crystal	method	remark	ΔE‡ from the separately adsorbed reactants [eV]
WO(C2H5)Cl3* + H* → WOCl3* + C2H6* step on the (110) surface of W	RPBE//rev-vdW-DF2	a lower path, on which other bonds change too, may exist; the barrier may be far too high, as the path may not begin at the reactant's lowest pose	1.30